{"formula": "ordered Mg₀.₅Zn₀.₅BeSe₂", "sg": "P4̄2m, tetragonal", "xc": "r2SCAN meta-GGA", "remark": "without LO-TO splitting", "top optical phonon [cm-1]": 508}
{"formula": "CuHg₂AlTe₄", "sg": "Cm, monoclinic", "xc": "DFT (PBEsol)", "remark": "without LO-TO splitting", "top optical phonon [cm-1]": 305}
{"formula": "Cs₂FBr", "sg": "R3̄m, rhombohedral", "xc": "DFT (PBEsol)", "remark": "without LO-TO splitting", "top optical phonon [cm-1]": 149}
{"formula": "TaNb3Ni2", "sg": "Amm2", "xc": "PET-MAD-S 1.6 (machine-learned potential)", "remark": "without LO-TO splitting", "top optical phonon [cm-1]": 255}
{"formula": "BaAg2Sn2", "sg": "I4/mmm", "xc": "r2SCAN meta-GGA", "remark": "without LO-TO splitting", "top optical phonon [cm-1]": 151}
{"formula": "IrN2", "sg": "P21/c", "case": "+2.4% biaxial strain in the (010) plane, other dimensions held", "xc": "CHGNet 0.3.0 (machine-learned potential)", "remark": "doubtful; without LO-TO splitting", "top optical phonon [cm-1]": 823}
{"formula": "Ta3W", "sg": "Fm-3m", "case": "on the lattice of V3W", "xc": "HSE06 hybrid DFT", "remark": "without LO-TO splitting", "top optical phonon [cm-1]": 265}
{"formula": "AgTeF₆", "sg": "Fm3̄m, cubic", "case": "+1.6% biaxial strain in the (111) plane", "xc": "PET-MAD-S 1.6 (machine-learned potential)", "remark": "without LO-TO splitting", "top optical phonon [cm-1]": 452}
{"formula": "TaCuGe", "sg": "P63/mmc", "xc": "DFT (PBEsol)", "remark": "without LO-TO splitting", "top optical phonon [cm-1]": 251}
{"formula": "Pd₂Pt₂Al", "sg": "C2/m, monoclinic", "xc": "HSE06 hybrid DFT", "remark": "without LO-TO splitting", "top optical phonon [cm-1]": 225}
{"formula": "Er₃As₂S", "sg": "P3̄m1, trigonal", "case": "on the lattice of Sc3As2S", "xc": "SevenNet-l3i5 (machine-learned potential)", "remark": "without LO-TO splitting", "top optical phonon [cm-1]": 305}
{"formula": "Y₂Co₂RhGe", "sg": "C2/m, monoclinic", "xc": "r2SCAN meta-GGA", "remark": "without LO-TO splitting", "top optical phonon [cm-1]": 281}
{"formula": "SrAu₂", "sg": "Fd3̄m, cubic", "xc": "DFT (PBEsol)", "remark": "without LO-TO splitting", "top optical phonon [cm-1]": 162}
{"formula": "FeB", "sg": "P6̄m2, hexagonal", "case": "+0.75% biaxial strain in the (11-20) plane", "xc": "DFT-LDA", "remark": "without LO-TO splitting", "top optical phonon [cm-1]": 647}
{"formula": "Mg2Hg2ZnS5", "sg": "R3m", "xc": "DFT (PBEsol)", "remark": "without LO-TO splitting", "top optical phonon [cm-1]": 380}
{"formula": "Ga₃AsBi₂", "sg": "Cmc2₁, orthorhombic", "xc": "DFT (PBEsol)", "remark": "without LO-TO splitting", "top optical phonon [cm-1]": 242}
{"formula": "ZnSiO3", "sg": "Pm-3m", "xc": "rigid-ion Morse (force field)", "remark": "without LO-TO splitting", "top optical phonon [cm-1]": 866}
{"formula": "Ta₂RuAl", "sg": "Immm, orthorhombic", "xc": "DFT (PBEsol)", "remark": "without LO-TO splitting", "top optical phonon [cm-1]": 307}
{"formula": "CaO₂", "sg": "Pna2₁, orthorhombic", "xc": "r²SCAN+D3(BJ)-ATM", "remark": "without LO-TO splitting", "top optical phonon [cm-1]": 893}
{"formula": "Ga₃Al₂N₄P", "sg": "R3m, rhombohedral", "xc": "r2SCAN meta-GGA", "remark": "without LO-TO splitting", "top optical phonon [cm-1]": 754}
{"formula": "orthorhombic PtSi", "sg": "Pnma", "case": "+3% biaxial strain in the (100) plane", "xc": "DFT (PBEsol)", "remark": "without LO-TO splitting", "top optical phonon [cm-1]": 393}
{"formula": "NaNiO₂", "sg": "P2₁/c, monoclinic", "case": "+3% shear strain between [100] and [010]", "xc": "DFT (PBEsol)", "remark": "without LO-TO splitting", "top optical phonon [cm-1]": 555}
{"formula": "ordered Zr₀.₅Ti₀.₅GeO₄", "sg": "Immm, orthorhombic", "case": "at 5 GPa", "xc": "DFT (PBEsol)", "remark": "without LO-TO splitting", "top optical phonon [cm-1]": 833}
{"formula": "ordered In₀.₁₂₅Ga₀.₁₂₅Al₀.₇₅N", "sg": "P3m1, trigonal", "xc": "r2SCAN meta-GGA", "remark": "without LO-TO splitting", "top optical phonon [cm-1]": 877}
{"formula": "K3Ag3Bi2", "sg": "R-3m", "xc": "r2SCAN meta-GGA", "remark": "without LO-TO splitting", "top optical phonon [cm-1]": 174}
{"formula": "Ba₂ZrFeO₆", "sg": "Fm3̄m, cubic", "xc": "HSE06 hybrid DFT", "remark": "without LO-TO splitting", "top optical phonon [cm-1]": 725}
{"formula": "La₂VNiO₆", "sg": "R3̄, rhombohedral", "xc": "r2SCAN meta-GGA", "remark": "not the ground state; without LO-TO splitting", "top optical phonon [cm-1]": 708}
{"formula": "Co₂NiSi₃P₆", "sg": "C2, monoclinic", "case": "-1.2% biaxial strain in the (010) plane", "xc": "r2SCAN meta-GGA", "remark": "without LO-TO splitting", "top optical phonon [cm-1]": 528}
{"formula": "Ba₂ScBiO₆", "sg": "R3̄, rhombohedral", "case": "+1% biaxial strain in the (0001) plane", "xc": "DFT (PBEsol)", "remark": "without LO-TO splitting", "top optical phonon [cm-1]": 681}
{"formula": "CsCl-type RhMg", "sg": "Pm-3m", "xc": "PET-OMAD-S (machine-learned potential)", "remark": "without LO-TO splitting", "top optical phonon [cm-1]": 284}
{"formula": "ordered GeS₀.₅SeTe₀.₅", "sg": "P3m1, trigonal", "xc": "rVV10", "remark": "without LO-TO splitting", "top optical phonon [cm-1]": 314}
{"formula": "TiNb₇", "sg": "P4/mmm, tetragonal", "xc": "r2SCAN meta-GGA", "remark": "without LO-TO splitting", "top optical phonon [cm-1]": 221}